DFT results

When a neutral Ru vacancy (next to 6 La and 3 Mg) in MgLaRu (space group P31m) (27-atom cell, from the pure elements) is calculated with r2SCAN+D3(BJ)-ATM, the defect formation energy is -0.10 eV.
When a neutral missing Se atom (v$_{Se}$) (site 6 of 8) in S$_2$Se$_8$Sn$_3$Ta$_2$ (space group P3m1, no. 156) (vs. pure elements, 45 atoms/cell) is calculated with PET-MAD-S 1.6 (machine-learned potential) (remark: doubtful: it includes the strain energy of another functional's geometry), the defect formation energy is 1.40 eV.